Computed values

formula	symmetry	theory	field gradient Vzz (Ca) [×10²¹ V/m²]	field gradient's asymmetry (Ca)	quadrupole coupling size (Ca) [MHz]	highest NQR line (Ca) [MHz]	field gradient Vzz (Ag) [×10²¹ V/m²]	field gradient's asymmetry (Ag)
CaAgAuAl2	Imm2	DFT-r2SCAN	2.03	0.09	2.00	0.428	3.80	0.28